DFT results

| compound | space group | functional | ΔEf [eV atom⁻¹] | experimental value |
|---|---|---|---|---|
| tetragonal PbSc2ZrO6 | I-42m | PBEsol | -2.9 | - |
| hexagonal YH3O3 | - | MACE-MPA-0 (machine-learned potential) | -2.1 | formation enthalpy = -1413 kJ/mol, or -2.092 eV/atom (298 K) |